Calculated properties

Formula, Symmetry, Functional, Result
Co1 Ir1 Ta10, "C2/m, monoclinic", r²SCAN, mean distance from Ir to its 8 nearest neighbours 2.794 Å; mean distance from Co to its 8 nearest neighbours 2.765 Å
Ir2 Rh1 Ta3 Zr6, "Cmmm, orthorhombic", r²SCAN, mean distance from Ir to its 8 nearest neighbours 2.849 Å
Co1 Ir1 Si4 Ta2 Zr2, "C222, orthorhombic", GGA-PBEsol, mean distance from Ir to its 8 nearest neighbours 2.641 Å